Calculated properties

With CCSD(T) at the basis limit, we obtain for the insertion of GaF into the H3Si–PH2 bond a binding energy of the complex of 14.64 kJ/mol, an insertion barrier of 153.96 kJ/mol and a reaction energy of -18.13 kJ/mol.